Computed values

formula; case; method; electron affinity [eV]
CuF2; sheet; HSEsol; 5.4
H2ZnO2; sheet, +0.5% biaxial strain in its plane; DFT-PBEsol; 1.5
CuAlTe2 (copper aluminum telluride); 2D form, +3% uniaxial strain in its plane, at right angles to a shortest lattice vector; HSEsol; 3.4
CrOBr (chromium oxybromide); 2D form; DFT-PBEsol; 4.6